DFT results

When FrCsAgInCl₆ (space group F4̄3m) is calculated with WC (remark: doubtful: it includes the strain energy of another functional's geometry), the E_mix (ref. Fr₂AgInCl₆ and Cs₂AgInCl₆, both Fm3̄m) is 0.151 meV per atom.